Computed values

crystal & space group & method & remark & result \\
\hline
PdCr2Te4 (palladium chromium telluride) & #12 & PET-OMat-S (machine-learned potential) & not the ground state & bulk elastic modulus 51 GPa \\
Ba2CoKN & P4/mmm & DFT-LDA & - & electronic density of states near the Fermi level (within about 0.2 eV) 0.692 states/eV per atom \\